First-principles data

formula	symmetry	method	result
Hf2S	P-3m1	r2SCAN meta-GGA	Hf 5d electron count per atom (filled states) 3.0; band center ε_5d − EF of occupied Hf states -2.68 eV; S 3p electron count per atom (filled states) 4.5; band center ε_3p − EF of occupied S states -6.28 eV
In4PdTi3	P4/mmm	r2SCAN meta-GGA	In 5p electron count per atom (filled states) 2.4; band center ε_5p − EF of occupied In states -3.24 eV
CaFeY3	Pm-3m	r2SCAN meta-GGA	Y 4d electron count per atom (filled states) 2.1; band center ε_4d − EF of occupied Y states -1.36 eV; Fe 3d electron count per atom (filled states) 7.0; band center ε_3d − EF of occupied Fe states -1.69 eV
As3SSc8Se4	R-3m	r2SCAN meta-GGA	Se 4p electron count per atom (filled states) 4.8; band center ε_4p − EF of occupied Se states -4.89 eV; S 3p electron count per atom (filled states) 4.8; band center ε_3p − EF of occupied S states -5.60 eV